Formula	Space group	System	Method	Remark	Result
AgIBr₂(100) surface	C2/m, monoclinic	7.4-Å-thick slab	sX-LDA	-	theoretical energy band gap 1.46 eV
Sc2ZrTi3Mn2P4	Cm	-	LDA	doubtful: it includes the strain energy of another functional's geometry	ΔE_mix vs. Pmm2 Sc₂Zr₃Ti₃P₄ and Pmm2 Sc₂Ti₃Mn₃P₄ 11.81 meV atom⁻¹
WSTe	R3m, rhombohedral	ultrathin sheet, number of layers: 2	MGGAC	doubtful	CBM depth below vacuum 3.16 eV
In2PSb	P-1	Te substituting for P (6-fold site), 1 in 9	SevenNet-l3i5 (machine-learned potential)	-	substitution energy -0.66 eV
AlAu₄Sc₂Mg	R3̄m, rhombohedral	neutral Mg-site vacancy, 32-atom supercell, referenced to the pure elements	r²SCAN	-	formation energy E_f 1.77 eV
AuPt₂(0001) surface	P3̄m1, trigonal	13.9-Å-thick slab	SG4	-	electronic DOS in a window of about ±0.2 eV centered on the Fermi energy 1.131 states/eV per atom
Bi₄ZnMgBa₄	I222, orthorhombic	-	r²SCAN	-	ΔE_mix vs. Ibam Ba₂MgBi₂ and Ibam Ba₂ZnBi₂ 5.124 meV atom⁻¹
Zn₃Hg₂Se₃Te₂	R3m, rhombohedral	-	r²SCAN	-	unit cell dimension a 4.263 Å; unit-cell parameter c 52.74 Å; crystal density 6.540 g/cm3; average nearest-neighbour interatomic distance 2.572 Å; minimum interatomic distance 2.446 Å
ZnBa₂	-	slab model of the (110) surface, roughly 12 angstroms thick	PBEsol	-	unit cell dimension a 5.744 Å; unit cell dimension b 14.62 Å; average nearest-neighbour interatomic distance 3.301 Å; distance between the outermost atomic planes 8.605 Å
ScYN₂	P3̄m1, trigonal	-	HSE06	-	theoretical largest energy gap near the Fermi level 0.901 eV; theoretical HOMO-LUMO gap 0.901 eV
GaNi₂Pt(100) surface	I4̄m2, tetragonal	7.5-Å-thick slab	HISS	-	electronic DOS in a window of about ±0.2 eV centered on the Fermi energy 0.504 states/eV per atom
MgRh4ZnGa2	P4/mmm	neutral Ga vacancy (site 2 of 2), 32-atom cell	PBEsol	-	electronic DOS in a window of about ±0.4 eV centered on the Fermi energy 0.500 states/eV per atom
InZn₃La	C2/m, monoclinic	Ga at the Zn position (4-fold site), 1 of 18 replaced	PBEsol	-	unit cell dimension a 6.163 Å; unit cell dimension b 10.75 Å; unit-cell parameter c 6.156 Å; mean distance between the dopant and its 4 nearest neighbours 2.564 Å; per-atom volume change ΔV/V0 0.060 %
Al₃Cu₂CoZrHf₂(010) surface	Amm2, orthorhombic	5.6-Å-thick slab	HSE06	doubtful: it includes the strain energy of another functional's geometry	surface energy γ 2.14 J m-2
Ga₃InP₂As₂	Cm, monoclinic	-	B3LYP	doubtful: it includes the strain energy of another functional's geometry	ΔE_mix vs. Pmc21 In₂PAs and Pmc21 Ga₂PAs 24.63 meV atom⁻¹
Ta₂ZrMgO₈	P2, monoclinic	neutral O-site vacancy (site 4 of 4), 24-atom supercell, referenced to the pure elements	HSE06	doubtful: it includes the strain energy of another functional's geometry	formation energy E_f 6.16 eV
MoNi6Al	P4/mmm	-	r2SCAN+SOC	-	electronic DOS in a window of about ±0.4 eV centered on the Fermi energy 0.772 states/eV per atom
Y4SnSbS2	P2/m	-	rVV10	-	electronic DOS in a window of about ±0.4 eV centered on the Fermi energy 0.354 states/eV per atom
Pt₁₂ScMg₃	P4/mmm, tetragonal	neutral Sc on the Mg site (site 2 of 2), 32-atom supercell, referenced to the pure elements	r2SCAN+SOC	doubtful: it includes the strain energy of another functional's geometry	formation energy E_f -1.98 eV
Pd₅TiSi	P4/mmm, tetragonal	neutral Pd-site vacancy (11-fold site), 28-atom supercell, referenced to the pure elements	MS2	doubtful: it includes the strain energy of another functional's geometry	formation energy E_f 2.44 eV
Zr4GeC2As	P-6m2	(11-20) surface, 5.0 Å film	HSE03	-	electronic DOS in a window of about ±0.2 eV centered on the Fermi energy 0.294 states/eV per atom
GaIn₄PAs₄	Cm, monoclinic	-	HSE06	-	unit cell dimension a 13.99 Å; unit cell dimension b 4.228 Å; unit-cell parameter c 10.37 Å; crystal density 5.341 g/cm3; average nearest-neighbour interatomic distance 2.540 Å; β angle of the conventional unit cell 119.4 degrees
KPO₂H₂	C2/c, monoclinic	As at the P position, 1 of 4 replaced	HISS	-	theoretical largest energy gap near the Fermi level 7.377 eV; theoretical HOMO-LUMO gap 7.377 eV
Zr2CoS4	Cm	(010) surface, 7.2 Å film	HSE06	doubtful: it includes the strain energy of another functional's geometry	surface energy γ 0.68 J m-2